When InAlAsBi (P2221) is calculated with PET-MAD-S 1.6 (machine-learned potential), the bulk modulus is 50 GPa.
We ran MACE-MPA-0 (machine-learned potential) on Ca₃GeO₅ (P-43m) and found that its volume is 14.8 Å³/atom.
We ran r²SCAN+D3(BJ) on Na5CuO4 (C2/m) and found that its formation energy is -1.30 eV/atom.
When MgY2GeO6 (R-3) is calculated with DFT-HSE06, the lowest optical phonon at the zone centre (negative if imaginary) is 81.32 cm⁻¹.